First-principles data

transition-state theory on ωB97M-V//r²SCAN+rVV10 gives trimethylindium adsorbed on a full inhibitor layer of butanethiol (bound by BuSH + OH* → C4H9S* + H2O; 3.3 per nm²) on amorphous HfO2 film surface with an areal OH density of 6.7/nm² (1.19 nm² slab cell, gas phase at 10 Pa) (remark: not checked against measurements; one patch of a glass that a learned potential made; with estimated vibrations) a common logarithm of the fraction of sites occupied by the intact molecule at equilibrium at 250 °C, disregarding reactions of -5.8.
transition-state theory on rev-vdW-DF2//r²SCAN+rVV10 predicts that tricarbonyl(trimethylenemethane)ruthenium adsorbed on a full inhibitor layer of butanethiol (bound by BuSH → C4H9S* + ½ H2; 6.1 per nm²) on clean W(110) surface (1.48 nm² slab cell, gas phase at 10 Pa) (remark: not checked against measurements; with estimated vibrations) has a common logarithm of the fraction of sites occupied by the intact molecule at equilibrium at 250 °C, disregarding reactions of -12.0.
transition-state theory on r²SCAN+rVV10 gives GaCl3 adsorbed on a full inhibitor layer of butanethiol (bound by BuSH → C4H9S* + ½ H2; 5.6 per nm²), less one molecule per cell, on clean TiN(100) (1.78 nm² slab cell, gas phase at 10 Pa) (remark: not checked against measurements; the reference layer relaxed to a lower form; with estimated vibrations) a common logarithm of the fraction of sites occupied by the intact molecule at equilibrium at 250 °C, disregarding reactions of -8.1.
transition-state theory on optB88-vdW//r²SCAN+rVV10 gives H2 adsorbed on amorphous SiO2 with 4.1 OH per nm², carrying the product of O-H* + Ru(cymene)(chd) → O-Ru(cymene)(chd·H)* (1.45 nm² cell, gas at 10 Pa) (remark: not checked against measurements; one patch of a glass that a learned potential made; the precursor's own reaction is doubtful; the slab has a lower form) a common logarithm of the fraction of sites occupied by the intact molecule at equilibrium at 250 °C, disregarding reactions of -5.8.